Computed values

## CaCoSi (P4/nmm), r2SCAN structure
HSE06 results
remark: without dispersion, so weakly bound layers or chains may lie too far apart
product ρλ of resistivity and mean free path (constant mean free path, along a): 18.0 ×10⁻¹⁶ Ω m²
product ρλ of resistivity and mean free path (constant mean free path, along c): 14.8 ×10⁻¹⁶ Ω m²
product ρλ of resistivity and mean free path (constant mean free path, from the conductivity's mean over directions): 16.8 ×10⁻¹⁶ Ω m²

## ZrNiAl-type AlPdY, r2SCAN-optimized geometry
PBEsol results
product ρλ of resistivity and mean free path (constant mean free path, along a): 19.6 ×10⁻¹⁶ Ω m²
product ρλ of resistivity and mean free path (constant mean free path, along c): 8.11 ×10⁻¹⁶ Ω m²
product ρλ of resistivity and mean free path (constant mean free path, from the conductivity's mean over directions): 13.3 ×10⁻¹⁶ Ω m²

## Heusler AlHfNi2 (Fm-3m, no. 225), r2SCAN-optimized geometry
HSE06 results
product ρλ of resistivity and mean free path (constant mean free path): 10.0 ×10⁻¹⁶ Ω m²

## zirconium telluride (Zr5Te4) (I4/m, no. 87), r2SCAN-optimized geometry
r2SCAN + SOC results
product ρλ of resistivity and mean free path (constant mean free path, along a): 25.2 ×10⁻¹⁶ Ω m²
product ρλ of resistivity and mean free path (constant mean free path, along c): 27.7 ×10⁻¹⁶ Ω m²
product ρλ of resistivity and mean free path (constant mean free path, from the conductivity's mean over directions): 26.0 ×10⁻¹⁶ Ω m²

## L21 AlNi2Sc, r2SCAN-optimized geometry
HSE06 results
product ρλ of resistivity and mean free path (constant mean free path): 8.79 ×10⁻¹⁶ Ω m²

## barium rhodium boride (BaRh2B2) (I4/mmm, no. 139), r2SCAN-optimized geometry
PBEsol results
product ρλ of resistivity and mean free path (constant mean free path, along a): 24.3 ×10⁻¹⁶ Ω m²
product ρλ of resistivity and mean free path (constant mean free path, along c): 42.7 ×10⁻¹⁶ Ω m²
product ρλ of resistivity and mean free path (constant mean free path, from the conductivity's mean over directions): 28.3 ×10⁻¹⁶ Ω m²

## lanthanum boride (LaB6) (Pm-3m, no. 221), r2SCAN-optimized geometry
r2SCAN + SOC results
product ρλ of resistivity and mean free path (constant mean free path): 16.5 ×10⁻¹⁶ Ω m²

## intermetallic ScPd2Ga (Fm-3m, no. 225), r2SCAN-optimized geometry
HSE06 results
remark: the lattice has imaginary phonons at 295 K in one or more functionals
product ρλ of resistivity and mean free path (constant mean free path): 9.42 ×10⁻¹⁶ Ω m²

## intermetallic MoPt2 (Immm, no. 71)
PBEsol results
remark: not checked against measurements; the lattice has imaginary phonons at 295 K in one or more functionals
product ρλ of resistivity and mean free path (constant mean free path, along a): 4.98 ×10⁻¹⁶ Ω m²
product ρλ of resistivity and mean free path (constant mean free path, along b): 10.6 ×10⁻¹⁶ Ω m²
product ρλ of resistivity and mean free path (constant mean free path, along c): 14.7 ×10⁻¹⁶ Ω m²
product ρλ of resistivity and mean free path (constant mean free path, averaged over directions): 8.26 ×10⁻¹⁶ Ω m²

## Zr3AlN (Cmcm), r2SCAN structure, axes a < c < b
HSE06 results
product ρλ of resistivity and mean free path (constant mean free path, along a): 8.40 ×10⁻¹⁶ Ω m²
product ρλ of resistivity and mean free path (constant mean free path, along b): 61.3 ×10⁻¹⁶ Ω m²
product ρλ of resistivity and mean free path (constant mean free path, along c): 20.0 ×10⁻¹⁶ Ω m²
product ρλ of resistivity and mean free path (constant mean free path, from the conductivity's mean over directions): 16.2 ×10⁻¹⁶ Ω m²

## B2Ir5Sc2Si (P4/mbm, no. 127), r2SCAN-optimized geometry
LAK results
product ρλ of resistivity and mean free path (constant mean free path, along a): 63.3 ×10⁻¹⁶ Ω m²
product ρλ of resistivity and mean free path (constant mean free path, along c): 10.1 ×10⁻¹⁶ Ω m²
product ρλ of resistivity and mean free path (constant mean free path, from the conductivity's mean over directions): 23.0 ×10⁻¹⁶ Ω m²

## intermetallic HfRh3 (Pm-3m, no. 221)
LAK results
remark: not checked against measurements
product ρλ of resistivity and mean free path (constant mean free path): 7.52 ×10⁻¹⁶ Ω m²

## Mg2Cu3Si (P63/mmc)
LAK results
remark: not checked against measurements
product ρλ of resistivity and mean free path (constant mean free path, along a): 20.6 ×10⁻¹⁶ Ω m²
product ρλ of resistivity and mean free path (constant mean free path, along c): 9.31 ×10⁻¹⁶ Ω m²
product ρλ of resistivity and mean free path (constant mean free path, averaged over directions): 14.7 ×10⁻¹⁶ Ω m²

## La3MgBi5 (P63/mcm), r2SCAN structure
r2SCAN + SOC results
remark: without dispersion, so weakly bound layers or chains may lie too far apart
product ρλ of resistivity and mean free path (constant mean free path, along a): 71.9 ×10⁻¹⁶ Ω m²
product ρλ of resistivity and mean free path (constant mean free path, along c): 36.5 ×10⁻¹⁶ Ω m²
product ρλ of resistivity and mean free path (constant mean free path, from the conductivity's mean over directions): 54.3 ×10⁻¹⁶ Ω m²

## Zr2Al (I4/mcm)
LAK results
remark: not checked against measurements
product ρλ of resistivity and mean free path (constant mean free path, along a): 16.4 ×10⁻¹⁶ Ω m²
product ρλ of resistivity and mean free path (constant mean free path, along c): 10.1 ×10⁻¹⁶ Ω m²
product ρλ of resistivity and mean free path (constant mean free path, averaged over directions): 13.6 ×10⁻¹⁶ Ω m²

## Ni2CuSn (Fm-3m), r2SCAN structure
PBEsol results
remark: the lattice has imaginary phonons at 295 K in one or more functionals
product ρλ of resistivity and mean free path (constant mean free path): 7.09 ×10⁻¹⁶ Ω m²